Calculated properties

According to PBEsol, CrWCN (P3m1) has a Debye temperature from elastic constants of 726.0 K.
At the PBEsol level, Pt₈PdCu₂ (No. 12) shows a Debye temperature from elastic constants of 277.0 K.
At the PET-OMat-S (machine-learned potential) level, Mo4W2Si3 (C2) shows a Debye temperature from elastic constants of 279.0 K.
At the r²SCAN level, CaZrNbVO8 (I-4m2) shows a Debye temperature from elastic constants of 484.1 K.
At the PET-OMAD-S (machine-learned potential) level, GaAlPSb (No. 8) shows a Debye temperature from elastic constants of 319.1 K.
At the PET-OMAD-S (machine-learned potential) level, HfTi2PtAu2Al3 (Amm2) shows a Debye temperature from elastic constants of 312.8 K.
At the PBEsol level, Nb5Al (Cmmm) shows a Debye temperature from elastic constants of 332.6 K.
According to HSE06, Rb₂TiBrCl₅ (No. 107) has a Debye temperature from elastic constants of 150.8 K.
According to PBEsol, CaPdAl₂Si (No. 42) has a Debye temperature from elastic constants of 434.3 K.
According to PBEsol, Pt5AgZn6 (Cmmm) has a Debye temperature from elastic constants of 298.2 K.
According to PBEsol, La₃NTeSe (No. 11) has a Debye temperature from elastic constants of 228.4 K.
At the PBEsol level, Sc₂Ge₂Se₅ (No. 8) shows a Debye temperature from elastic constants of 304.0 K.
According to PBEsol, MgCu₂SiS₄ (No. 121) has a Debye temperature from elastic constants of 372.6 K.
According to GFN1-xTB (tight binding), ordered InP₀.₈Sb₀.₂ (No. 82) has a Debye temperature from elastic constants of 225.3 K.
According to CAM-B3LYP, ordered CsI₁.₅Br₀.₅ (No. 8) has a Debye temperature from elastic constants of 62.79 K.
At the PBEsol level, Sr4Cu2Al3 (C2/m) shows a Debye temperature from elastic constants of 238.6 K.
According to HSE06, Ti₂Rh₂AsP (No. 115) has a Debye temperature from elastic constants of 411.3 K.
According to PET-MAD-S 1.6 (machine-learned potential), Au₄Pd₃ (No. 71) has a Debye temperature from elastic constants of 197.6 K.
At the PBEsol level, V₂AgO₆ (No. 2) shows a Debye temperature from elastic constants of 339.0 K.
According to r²SCAN, Ag₂NiAu (No. 65) has a Debye temperature from elastic constants of 231.6 K.
According to PBEsol, Ta₅Cu (No. 12) has a Debye temperature from elastic constants of 263.0 K.
At the PBEsol level, LaCu3P2 (C2/m) shows a Debye temperature from elastic constants of 338.2 K.
According to PET-OMat-S (machine-learned potential), TaIrGe (No. 62) has a Debye temperature from elastic constants of 290.4 K.
According to PBEsol, Ti₃TaW₄ (No. 35) has a Debye temperature from elastic constants of 304.6 K.
According to PBEsol, BaO₄ (No. 15) has a Debye temperature from elastic constants of 238.5 K.
According to PBEsol, Hf₃Cu (No. 123) has a Debye temperature from elastic constants of 252.9 K.
According to PBEsol, RuRhNi₂ (No. 119) has a Debye temperature from elastic constants of 515.2 K.
At the r²SCAN level, ordered Sr₂Al₁.₅Ga₁.₅ (No. 38) shows a Debye temperature from elastic constants of 295.0 K.
At the PBEsol level, Cd₂Pb₂PAs₃ (No. 5) shows a Debye temperature from elastic constants of 191.7 K.
According to PET-OMat-S (machine-learned potential), CdCoO₂ (No. 123) has a Debye temperature from elastic constants of 390.0 K.
According to HSE06, Rb₃LuSc₂Po₆ (No. 12) has a Debye temperature from elastic constants of 156.3 K.
At the PET-OMAD-S (machine-learned potential) level, Ag₂GeS₃ (No. 9) shows a Debye temperature from elastic constants of 220.0 K.